formula  space group  system  theory  remark  result
monoclinic ZrO2(-111), hydroxylated (4.5 bridging OH per nm²)  -  reaction O-H* + MoO2Cl2 → O-MoO2Cl* + HCl at a full inhibitor layer of acetylacetone (enol) (bound by Hacac + OH* → C5H7O2* + H2O; 3.0 per nm²), less one molecule per cell,, cell footprint 1.33 nm², gas pressure set to 10 Pa  transition-state theory on optB88-vdW//r2SCAN+rVV10  not checked against measurements; from a constrained structure, not a true saddle; the reference layer relaxed to a lower form; with estimated vibrations  log10 of the net rate per site in s⁻¹, ignoring competing reactions (250 °C) 4.2; log10 of the net rate per site in s⁻¹, ignoring competing reactions (400 °C) 4.2; log10 of the net rate per site in s⁻¹, ignoring competing reactions (550 °C) 4.1
Al:HfO2 (polar Pca2_1, 12.5% cation substitution, dopants clustered on adjacent sites, compensating vacancies on 3.12% of O sites)  -  stress-free Hf28Al4O62 cell, monodomain, 1 = long axis, 3 = polarization direction with fluorite as the nonpolar reference  r²SCAN  not checked against measurements  elastic constant C11 301 GPa; elastic constant C22 374 GPa; elastic constant C33 369 GPa; elastic constant C23 124 GPa; elastic constant C13 83 GPa; elastic constant C12 125 GPa
AlH2(CH2CHCH2) adsorbed on Al/Ni-terminated NiAl(110)  -  -  RPBE//rev-vdW-DF2  the same calculation in rev-vdW-DF2 missed its lab check on binding energies  harmonic free energy of adsorption at 10 Pa (200 °C) 0.06 eV; harmonic free energy of adsorption at 10 Pa (300 °C) 0.34 eV; harmonic free energy of adsorption at 10 Pa (400 °C) 0.60 eV
cubic indium phosphide  F-43m, cubic  interstitial He at the antiphase boundary on (110), after in-plane rigid-body translation from the ideal configuration, in the 0 charge state  r²SCAN  not checked against measurements  segregation energy (on the lowest site in the fault, negative if bound) 0.009 eV; segregation energy (on the lowest site near the fault, negative if bound) -0.043 eV